DFT results

According to HSE06 on r2SCAN geometries, an O atom (bonded to 1 Ga and 4 Zn; 2.72 Å from the defect) at an O vacancy holding one H (charge +1; as H on metal; the missing O was bonded to 1 In, 1 Ga and 2 Zn; nearest metals Zn at 1.8 Å, Zn at 1.9 Å, In at 2.2 Å, Ga at 2.3 Å and Zn at 3.4 Å) in amorphous 2:1:3 indium-gallium-zinc oxide (remark: such values missed their lab check; a learned potential made the glass; the sign means little, as η is near 1) has a quadrupole coupling C_Q of ¹⁷O of 1.18 MHz. At the r2SCAN on r2SCAN+rVV10 geometries level, a Cl atom (bonded to W, and to Al of the surface; one of 2 alike) of intact adsorbed WOCl4 on bare α-Al2O3(0001) (coverage 0.73 per nm²) (remark: partly dissociated, with a bond stretched by over 18%; at best metastable, as a reacted form is lower; a bond of the surface opens) shows a Bader charge of Cl (ground state) of -0.75 e, a Bader charge of Cl (with the core hole, counting its charge) of 0.01 e, an adsorbate's gain of Bader electrons with the core hole (which overstates the charge transfer) of 0.14 and a range of the initial-state Cl 2p3/2 shifts over the like atoms (highest less lowest) of 0.26 eV. At the rev-vdW-DF2 level, the reaction of gaseous Mo(CO)6 with 4 Si2Cl6(g) to give solid MoSi2, 6 SiCl4(g) and 6 CO(g) (remark: this method missed its lab check, putting depositions too far uphill) shows an electronic reaction energy of 3.32 eV, a reaction free energy with each gas at 1 bar (200 °C) of -1.46 eV, a reaction free energy with each gas at 1 bar (300 °C) of -2.36 eV and a reaction free energy with each gas at 1 bar (400 °C) of -3.23 eV. At the r2SCAN meta-GGA level, cubic boron arsenide [F-43m, no. 216] ((111) biaxial tension, equal in-plane strains, zero out-of-plane normal stress) shows a volume change (at 12% biaxial strain) of 23.0 %, a volume change (at 14% biaxial strain) of 27.1 %, a volume change (at 16% biaxial strain) of 31.3 %, a volume change (at 18% biaxial strain) of 35.5 %, a volume change (at 20% biaxial strain) of 39.7 % and a volume change (at 22% biaxial strain) of 43.9 %. According to DD-RSH-CAM, interstitial Pd in HfSiO4 [I41/amd] (remark: a lower state may be missing; this method missed its lab check on levels) has an emission width at 300 K (hole capture at charge 0) of 0.77 eV. At the r2SCAN with half a core hole level, an O atom (neighbours Ga at 1.94 Å (which has 5 O), Ga at 2.06 Å (5 O), In at 2.23 Å (5 O), In at 2.37 Å (6 O)) in amorphous 2:3:1 indium-gallium-zinc oxide (defect-free quenched configuration #8, spectral broadening 1 eV, measured ZnO peak used as the energy calibration standard) (remark: not checked against measurements; a learned potential made the glass) shows a peak cross-section of the O K-edge absorption (1st of 3 peaks) of 1.52 Mb, a peak cross-section of the O K-edge absorption (2nd of 3 peaks) of 0.87 Mb and a peak cross-section of the O K-edge absorption (3rd of 3 peaks) of 0.83 Mb. At the harmonic transition-state theory on r2SCAN+rVV10//rev-vdW-DF2 level, the step in which adsorbed CH3CH2C(O)CHCCCH and adsorbed O react to give adsorbed CH2CH2C(O)CHCCCH and adsorbed OH on Ir(100) (remark: the same calculation in rev-vdW-DF2 missed its lab check on barriers; a lower path, on which other bonds change too, may exist) shows a log10 of the forward rate constant in s⁻¹ (200 °C, per site at unit coverages) of 0.0, a log10 of the forward rate constant in s⁻¹ (300 °C, per site at unit coverages) of 2.2, a log10 of the forward rate constant in s⁻¹ (400 °C, per site at unit coverages) of 3.7 and a log10 of the backward rate constant in s⁻¹ (300 °C, per site at unit coverages) of -1.9. According to GGA-PBEsol, perovskite BaZrO3 with 1 Ge for Zr in 8 formula units (stress-free, space group C2/m, pseudocubic axes a ≤ b ≤ c) (remark: the same calculation in PBEsol on the r2SCAN+rVV10 structure missed its lab check; its symmetry isn't settled) has an optical permittivity along a of 4.93, an optical permittivity along b of 4.95 and an optical permittivity along c of 4.95. At the rev-vdW-DF2 level, the band of the scissor of NH2 bonded to Mo (one mode per cell) at the reacting site after the step O-MoOCl3* + NH3 → O-MoOCl2(NH2)* + HCl (earlier: MoOCl4 binds at O-H and loses Cl as HCl) on Q³ α-cristobalite SiO$_2$(101) surface (4.9 SiOH nm⁻²) (1.6 nm² supercell) (remark: such values missed their lab check in r2SCAN+rVV10; the product may have lower forms) shows a harmonic wavenumber of 1484 cm-1. According to HSE06//r2SCAN+rVV10, clean adatom/rest-atom reconstructed Si(111)-(2×2) after uptake of 7.8 HF/nm² (surface unit cell of 1.53 nm²) (remark: a rebuilt layer, which a real surface needn't reach; r2SCAN+rVV10 missed its lab check on level shifts) has a shift of the vacuum level from the unmodified surface (against the potential deep in the slab) of 1.11 eV. According to B3LYP-D4/C-PCM, third intermediate, H$_3$PO$_4$(aq) cleavage of Hf-O in Hf(OH)$_3$-OHf(OH)$_3$ (cluster model of HfO$_2$) (2 further explicit waters, etchant at 1 mol/L, a path on which the metal first binds the new group; at this point: with the bond whole and a new group other than water on the metal) has a Hf-O distance (bond to the leaving group) of 2.217 Å. At the HSE06 hybrid DFT level, a W dopant on a Hf site paired with a vacant Hf site (W$_{\mathrm{Hf}}$–Va$_{\mathrm{Hf}}$) in ordered Hf$_{0.5}$Zr$_{0.5}$O$_2$ [Pc, no. 7] (polar orthorhombic phase, Hf and Zr in alternate (001) planes, charge -1, spin 1/2, about C1 symmetry, nucleus: Hf with 7 O at 2.02 to 2.26 Å, 2.12 Å from the atom with the most spin) (remark: this charge is never the stable one; the isotropic part lacks core polarization) shows an isotropic ¹⁷⁷Hf hyperfine coupling a of -21.3 MHz and an axial ¹⁷⁷Hf hyperfine coupling b (A∥ = a + 2b) of 0.80 MHz. At the r2SCAN meta-GGA level, an O atom (bonded to 1 Ga and 3 Zn; 2.75 Å from the defect) at an O vacancy holding one H (charge +1; as H on metal; the missing O was bonded to 2 Ga and 1 Zn; nearest metals Ga at 1.7 Å, Zn at 2.0 Å, Ga at 2.9 Å, Zn at 3.1 Å and Ga at 3.4 Å) in amorphous gallium zinc oxide with an atomic Ga:Zn ratio of 1:5 (remark: not checked against measurements; a learned potential made the glass; without the cell's charged background, about 0.2 eV higher per unit of positive charge; with the core hole its sign may differ) shows an initial-state O 1s binding-energy shift (relative to its element's mean in the defect-free film) of 0.59 eV and an initial-state O 1s binding-energy shift (relative to the same atom without the defect) of 0.17 eV. According to rev-vdW-DF2, the reaction Al(CH3CH(CH2)CH3)2* + NiCl2* → Al(CH3CH(CH2)CH3)2Cl* + NiCl* on Al-terminated Ni2Al3(10-11) (remark: a lower path, on which other bonds change too, may exist) has a Ni-Cl distance in the transition state (breaking bond) of 2.57 Å, a Al-Cl distance in the transition state (forming bond) of 3.30 Å, a magnitude of the transition state's imaginary frequency (rigid slab) of 62 cm-1 and a zero-point correction to the forward barrier of 0.02 eV. At the RPBE//rev-vdW-DF2 level, NH$_2$ adsorbed on O-precovered Ru(0001) with 13.8 O atoms per nm² (1.02 nm² surface supercell) (remark: the same calculation in rev-vdW-DF2 missed its lab check on clean surfaces; the layer rearranges into a higher form than its reference, and a lower one may exist) shows a formation energy (against NH3(g) and H2(g)) of 1.22 eV and a change in adsorption energy from the clean surface (positive if weaker) of 1.40 eV. According to r2SCAN on HSE06 geometries, a Sc dopant on an Al site paired with a Zr dopant on an Al site (Sc$_{\mathrm{Al}}$–Zr$_{\mathrm{Al}}$) in wurtzite aluminum nitride [P6$_3$mc, no. 186] (charge -1, spin 1, about Cs symmetry, nucleus: Al with 4 N at 1.87 to 1.88 Å, 2.89 Å from the atom with the most spin, mean of 2 alike) (remark: the isotropic part lacks core polarization) has an isotropic ²⁷Al hyperfine coupling a of 3.74 MHz and an axial ²⁷Al hyperfine coupling b (A∥ = a + 2b) of 0.74 MHz. At the harmonic transition-state theory on rev-vdW-DF2 level, AlH$_2$(CH$_3$)(ads) → AlH(CH$_3$)(ads) + H(ads) on RuAl(110) with mixed Al/Ru termination (remark: this method missed its lab check on barriers) shows a log10 of the reaction probability per collision from the gas (300 °C) of 0.0. According to PBEsol on r2SCAN geometries, In migration by the interstitial mechanism in MoP [P-6m2] (remark: not checked against measurements) has a migration barrier (within the (001) plane) of 2.26 eV, a migration barrier (in all three dimensions) of 2.91 eV, a solution energy at the highest saddle (against bulk In) of 9.98 eV, an energy of the true interstitial above the lowest form, where it takes a host atom's site of 2.18 eV and a migration barrier as a true interstitial, never resting on a host atom's site of 0.73 eV. According to ωB97M-V with measured sublimation enthalpies, the reaction MoO2(acac)2(g) + 6 SiH(CH3)3(g) → Mo(s) + 5 Si(CH3)3(OH)(g) + 3 CHCCCH(g) + SiO(g) + 7 H2(g) + CH4(g) (acac: acetylacetonate) (remark: this method missed its lab check) has a reaction enthalpy at 298 K of 9.83 eV. According to LAK on r2SCAN geometries, an O atom (bonded to 3 In and 1 Ga at 2.00 to 2.29 Å) in amorphous indium gallium oxide with an atomic In:Ga ratio of 2:1 (quenched, defect-free, sample ID 6) (remark: such values missed their lab check; a learned potential made the glass) has a quadrupole coupling C_Q of ¹⁷O of 0.86 MHz. At the DD-RSH-CAM level, a Sb dopant on a P site (Sb$_{\mathrm{P}}$) in cubic ordered In$_{0.25}$Al$_{0.75}$P [P-43m, no. 215] (ordered alloy) shows an emission width at 300 K (electron capture at charge +1) of 0.30 eV. According to r2SCAN meta-GGA, a C dopant on a B site paired with an O dopant on a N site (C$_{\mathrm{B}}$–O$_{\mathrm{N}}$) in cubic boron nitride [F-43m, no. 216] (lowest-energy structure taken separately for each charge) (remark: not checked against measurements) has a relaxation volume (charge 0) of 1.6 Å³, a slope of the formation energy with tensile biaxial strain in the (001) plane (charge 0) of -62 meV/%, a slope of the formation energy with tensile strain under uniaxial stress along [110] (charge 0, minimum over orientations) of -123 meV/% and a slope of the formation energy with tensile strain under uniaxial stress along [110] (charge 0, maximum over orientations) of 61 meV/%. At the HSE06 ΔSCF on r2SCAN+rVV10 geometries level, an N atom (bonded to 2 C and Hf, and to Si of the surface; one of 2 alike) of intact adsorbed Hf(NMe2)4 on clean Si$_{0.5}$Ge$_{0.5}$(100)-p(2×2) with buckled dimers (adsorbed at an areal density of 0.82/nm²) (remark: not checked against measurements; one random arrangement of the alloy; a bond of the surface opens) shows a core-level N 1s binding-energy shift (relative to N bonded to 2 C and Hf in gaseous Hf(NMe2)4) of 1.29 eV. At the GGA-PBEsol level, the band of the bend of CH bonded to two C and Hf (mixed with the C-C stretch of CH bonded to two C and Hf; the 3rd highest in wavenumber of 6 such; 4 modes per cell) at the reacting site after the step O-H* + HfCp2Cl2 → O-Hf(C5H5)2Cl* + HCl on hydroxylated (-111) face of monoclinic-phase HfO$_2$ with singly coordinated OH at 2.3 nm⁻² and bridging OH at 2.3 nm⁻² (1.3 nm² supercell) (remark: not checked against measurements; the product may have lower forms) shows an infrared intensity (per cell, field normal to the surface) of 2.3 km/mol.